With SCAN, we obtain for VFeS2F2 (Pmm2) (at 8 GPa) (remark: doubtful) a near-Fermi-level density of states (DOS, window half-width ≈ 0.2 eV) of 0.470 states/eV per atom and a degree of spin polarisation around E_F of 43.77 %.
With PBE+D3(BJ), we obtain for PtS2 (P-3m1) (+0.8% biaxial strain in the (0001) plane) a lattice parameter a of 3.613 Å, a lattice parameter c of 4.603 Å, a density ρ of 8.274 g cm⁻³, a nearest-neighbor distance averaged over all atoms of 2.401 Å, a shortest center-to-vertex distance in the Pt coordination polyhedron of 2.401 Å and a d_max from Pt to its first coordination shell of 2.401 Å. In experiments on unstrained PtS2 (CdI2 type, P-3m1), a = 3.537 Å and the density is 7.7 g/cm³ (single crystal, slightly Pt-deficient, hydrostatic weighing).
With DFT (r2SCAN), we obtain for MnAuCs2Cl6 (No. 164) a magnetic moment of 0.40 μB/atom.
Calculations on ordered Cs1.5K0.5AgSb (No. 6) with DFT (PBE) yield a density ρ of 4.446 g cm⁻³, a nearest-neighbor distance averaged over all atoms of 3.290 Å, a lattice parameter a of 6.933 Å, a lattice constant b of 6.798 Å, a lattice parameter c of 7.428 Å and a β angle of the conventional unit cell of 106.9 deg.